Computed values

ωB97M-V/SMD//B3LYP-D4 with 12 explicit outer waters predicts that the aqueous equilibrium [Si(OH)4] + C2H4O2 ⇌ [Si(C2H3O2)(OH)3] + H2O (ligand, in any protonation state: acetate) (remark: not checked against measurements, and ωB97M-V/SMD's mean absolute error on binding constants is 1.8 log units) has a log K at 25 °C of -2.9 and a ΔrG° at 25 °C of 16.4 kJ mol⁻¹.